Computed values

formula; space group; system; theory; remark; result
cyclo[CCHCHCHCHCH]* + * → cyclo[CCCHCHCHCH]* + H* over Ru(10-11); -; -; harmonic transition-state theory on rev-vdW-DF2; this method missed its lab check on barriers; "200 °C forward rate constant, log10(k/s⁻¹) 9.3; 300 °C forward rate constant, log10(k/s⁻¹) 10.0; 400 °C forward rate constant, log10(k/s⁻¹) 10.5; log10 of the site-normalized backward rate constant in s⁻¹ at unit coverages, 300 °C 7.1"
Al₃Ta; No. 139; D022 structure, in shear on (010) along [100], other stresses relaxed; r²SCAN; -; "shear component of the Cauchy stress at an imposed shear strain of 1.4% 2.07 GPa; shear component of the Cauchy stress at an imposed shear strain of 3.5% 5.15 GPa; shear component of the Cauchy stress at an imposed shear strain of 7% 10.1 GPa; shear component of the Cauchy stress at an imposed shear strain of 10.5% 14.6 GPa; shear component of the Cauchy stress at an imposed shear strain of 14% 18.5 GPa; shear component of the Cauchy stress at an imposed shear strain of 17.5% 21.7 GPa"
(2×1) phase of H-covered Si(001); -; reaction H* + H* → H2(g) (recombinative desorption) at facing atoms of two dimer rows (Si-H and Si-H), surface cell area 2.36 nm²; r2SCAN+rVV10; this method missed its lab check on barriers; "Ea 2.63 eV; reverse activation energy from the adsorbed products 0.32 eV"
amorphous SiO2 with 4.1 OH per nm²; -; "reaction O-H* + Hf(MeCp)2Me(OMe) → O-Hf(MeCp)2(OMe)* + CH4 (Hf(MeCp)2Me(OMe) = methoxo(methyl)bis(methylcyclopentadienyl)hafnium) at a full inhibitor layer of acetic acid (bound by AcOH + OH* → C2H3O2* + H2O; 3.4 per nm²), 1.45 nm² cell"; HSE06-D3(BJ)//r2SCAN+rVV10; "not checked against measurements; one patch of a glass that a learned potential made; the slab has a lower form"; "TS energy relative to separated reactants 1.01 eV; activation barrier from the adsorbed state 1.92 eV; change in transition-state energy on inhibition, inhibited minus uninhibited, most favourable site on each surface 1.81 eV"
SiF₃N(CH₃)₂ adsorbate on CoSi₂(111), Si-terminated; -; -; rev-vdW-DF2; this method missed its lab check on binding energies; "Gibbs adsorption energy within the harmonic approximation at 200 °C and 10 Pa 0.80 eV; Gibbs adsorption energy within the harmonic approximation at 300 °C and 10 Pa 1.06 eV; Gibbs adsorption energy within the harmonic approximation at 400 °C and 10 Pa 1.32 eV"
β-Ga2O3; C2/m; W on Ga's site, on the Ga site with 6 O neighbours at a mean 2.00 Å, net spin 0 μB at charge +3 and 1 μB at charge +2; r²SCAN; "the host also self-traps holes; such barriers missed their lab check, and real ones can be far lower"; "classical hole capture barrier at charge +2 from the configuration coordinate diagram 0.02 eV; Eb (Marcus), hole capture, q = +2 0.01 eV"
amorphous InGaZnO4 (cooled at 270 K/ps); -; In atom (bonded to 6 O at 2.07 to 2.35 Å), defect-free, quenched sample 1; LAK on r2SCAN geometries; "such values missed their lab check, which had only other elements; a learned potential made the glass"; ¹¹⁵In NQCC (C_Q) -294 MHz
hydroxylated α-Al2O3(0001), with 15.3 bridging OH per nm²; -; "C atom (in C4H12N2Zr; bonded to 3 H and N; one of 4 alike) of the adsorbed product of the step O-H* + O-Zr(NMe2)3* → (O)2Zr(NMe2)2* + HNMe2 (earlier: Zr(NMe2)4 binds at O-H and loses NMe2 as HNMe2), coverage 0.73 per nm²"; HSE06 ΔSCF on r2SCAN+rVV10 geometries; "its lab check passed, but had no case like this; the product may have lower forms"; C 1s BE (vs. E_vac of the adsorbate-free surface, one-point calibration to experiment) 289.80 eV
aqueous cleavage of the Si-O bond of Si(OH)3-OAl(OH)3⁻ (a cluster model of a silicate of Al) by water (helped by H3PO4); -; 3 additional explicit water molecules, 1 M etchant, associative mechanism; ωB97M-V/C-PCM//B3LYP-D4; "this method missed its lab check; the metal has fewer neighbors than in many solids, so may react far more easily than its film; the metal may hold too few waters; forms with a further bridge, which can be much lower, were left out"; "ΔG‡(25 °C, largest rise from reactants or any earlier minimum) 69.1 kJ/mol; log10 of the pseudo-first-order Eyring rate constant per bond in s⁻¹ at 25 °C and 1 mol/L etchant 0.7"
gaseous GaMe2(StBu); -; name: (tert-butanethiolato)dimethylgallium; ωB97M-V//ωB97X-D3(BJ); -; energy of the relaxed cation relative to the cation at the neutral geometry -0.52 eV
a-InGaZnO (In:Ga:Zn = 3:1:1); -; "In atom (bonded to 6 O; 3.91 Å from the defect) at interstitial H (charge -1; as H on metal; nearest metals In at 1.8 Å, Zn at 1.9 Å, Ga at 2.7 Å, In at 2.9 Å and In at 3.3 Å)"; HSE06 on r2SCAN geometries; "such values missed their lab check, which had only other elements; a learned potential made the glass; usually not the lowest form at this charge"; ¹¹⁵In NQCC (C_Q) 305 MHz
amorphous In-Ga oxide (In:Ga = 1:1); -; "O atom (neighbours Ga at 1.91 Å (which has 5 O), In at 2.09 Å (4 O), In at 2.13 Å (5 O); 3.06 Å from the defect) at an O vacancy (charge 0; the missing O was bonded to 2 In and 1 Ga; nearest metals In at 1.8 Å, In at 2.3 Å, Ga at 3.0 Å, Ga at 3.1 Å and Ga at 3.3 Å)"; r2SCAN with half a core hole; "such values missed their lab check; a learned potential made the glass"; "O K-edge NEXAFS onset shift referenced to the same atom without the defect -0.70 eV; shift in the center of gravity of the O K-edge absorption relative to the same atom without the defect 0.10 eV"
gaseous BCl(NH2)⁺; -; singlet, cation of: amidochloroboron; ωB97X-D3(BJ); -; "zero point energy (ZPE) 0.829 eV; smallest harmonic wavenumber 319 cm⁻¹; highest harmonic vibrational frequency 3600 cm⁻¹"
the reaction CH2NH2* → CHNH2* + H* on Al-terminated θ-CuAl2(001); -; -; RPBE//rev-vdW-DF2; not checked against measurements; ΔE of reaction with adsorbates at infinite separation 0.04 eV
bulk solid NiCl₂; R-3m; etch reaction NiCl2(s) + 2 Hhfac(g) → Ni(hfac)2(g) + 2 HCl(g); ωB97M-V//r2SCAN+rVV10; "only r2SCAN+rVV10 has a lab check's verdict; a structure isn't fully relaxed; another spin state is close in energy"; ΔE_rxn per atom removed (overall reaction) 1.99 eV
attack of F⁻(aq) that cleaves the Zr–O linkage in Zr(OH)₃–OSi(OH)₃ (a molecular model of zirconium silicate); -; 3 additional explicit water molecules, 1 M etchant, pathway in which the metal first binds the incoming group; ωB97M-V/SMD//B3LYP-D4; "this method missed its lab check; includes the metal's uptake of water; the metal may hold too few waters; forms with a further bridge, which can be much lower, were left out"; "electronic energy of the reactant complex relative to the isolated reactants -134.7 kJ/mol; ΔE_elec of TS1 (Zr-F formation) vs. separated reactants -94.8 kJ/mol; ΔEel(INT1, bond intact, new non-aqua ligand on the metal) vs. separated reactants -156.5 kJ/mol; electronic energy of the transition state involving 2 hydrogen transfers (TS2) referenced to the infinitely separated reactants -99.3 kJ/mol; electronic energy ΔE of intermediate 2 measured from the isolated reactants, with the bond retained and a new non-aqua ligand on the metal -122.6 kJ/mol; E_elec(TS3, Zr–O cleavage) − ΣE_elec(isolated reactants) -104.2 kJ/mol"
wurtzite-type Al₀.₆₇Sc₀.₃₃N with yttrium substituted on 8.33% of the cation sites; -; film orientation (0001), -1% biaxial strain, single quasi-random Al₂₈Sc₁₆Y₄N₄₈ supercell, lowest unconstrained path located for switching 48 formula units; PBEsol; not checked against measurements; polarization reversal barrier 66.9 meV per formula unit
wurtzite GaN with 25% Ca and 25% Hf on the cation sublattice; -; zero external stress, random alloy modelled by one Ga₂₄Ca₁₂Hf₁₂N₄₈ SQS; LDA; not checked against measurements; "clamped static relative permittivity perpendicular to the c axis 11.47; static dielectric constant along c at fixed strain 14.26"
Er-substituted Pbca HfO₂ (antipolar orthorhombic), Er/(all cations) = 18.8%, compensating O vacancy site fraction = 4.69%; -; zero external stress, random alloy modelled by one Hf₂₆Er₆O₆₁ SQS; PBEsol; "not checked against measurements; the polar phase is strongly distorted; a more distorted form of the stress-free antipolar phase is lower"; ΔE relative to the polar Pca2_1 phase 1.4 meV per formula unit
amorphous hydrogenated silicon-rich nitride (SiN:H) with 13 atomic percent hydrogen (simulation cell Si₅₂N₅₆H₁₆); -; reaction Si-H + H2O → Si-OH + H2 of one molecule with one Si-H bond, one representative bond, length 1.48 Å, reacting Si center with 1 H and 3 N neighbors, departing H with 1 Si; transition-state theory on r2SCAN+rVV10; "not checked against measurements; the glass is a bond-switching model; no tunnelling or back reaction"; base-10 logarithm of the ZPE-inclusive rate prefactor in s⁻¹ at 900 °C 11.4
bare monoclinic HfO₂(-111) substrate; -; ordered monolayer of the carboxylic acid C5H10O2 (R-COOH → RCOO* + H*, R = butyl, H* on a surface anion), grafting density 2.29 molecules/nm², 1 per simulation cell; optB88-vdW on rev-vdW-DF2 geometries; not checked against measurements; energy of reaction per attached molecule starting from the unfunctionalised substrate and the gas (negative if downhill) -3.14 eV
wurtzite GaN with 8.33% Mg and 8.33% Ti on the cation sublattice; -; fully relaxed, one Ga₄₀Mg₄Ti₄N₄₈ SQS, lowest unconstrained polarization switching pathway found for 48 f.u.; HSE06 on r2SCAN+rVV10 geometries; -; computed energy gap (at the transition state) 2.98 eV
(001)-oriented polar orthorhombic Hf₀.₅Zr₀.₅O₂ (space group Pca2_1) between short-circuited (110)-oriented molybdenum electrodes; -; 10 cation layers thick, ordered alloy, bcc Mo strained to match the film, abrupt interfaces, single domain, polarization referenced to cubic fluorite; PBEsol with a finer k-mesh on r2SCAN+rVV10 geometries; the same calculation in HSE06 missed its lab check; "electron barrier height for polarization directed away from the interface 1.41 eV; EC − EF at the interface that the polarisation points towards 1.23 eV; hole barrier Φh at the interface with negative bound polarization charge 2.62 eV; hole barrier height for polarization directed toward the interface 2.80 eV"
an isolated pair of neutral Ar and Br atoms; -; lowest electronic state found, relative to the separate atoms; scalar-relativistic ωB97M-V; not checked against measurements; "interatomic potential at 1.1 Å 83.61 eV; interatomic potential at 1.2 Å 55.94 eV; interatomic potential at 1.3 Å 38.01 eV; interatomic potential at 1.4 Å 26.51 eV; interatomic potential at 1.5 Å 19.09 eV; interatomic potential at 1.6 Å 13.75 eV"